{"compound": "MgV2Ir3(110)", "space_group": "P4/mmm, tetragonal", "system": "9.9 Å film", "method": "r²SCAN", "surface energy [J/m2]": 2.5}
{"compound": "Au2SiTe4(101)", "space_group": "I-42m, tetragonal", "system": "10.4 Å film", "method": "r²SCAN", "surface energy [J/m2]": 0.2}
{"compound": "PdAg5(010)", "space_group": "Cmmm, orthorhombic", "system": "12.0 Å film", "method": "EAM (force field)", "surface energy [J/m2]": 0.9}
{"compound": "NaLiSeO4", "space_group": "I-4", "system": "(100) surface, 7.9 Å film", "method": "HSE", "surface energy [J/m2]": 0.3}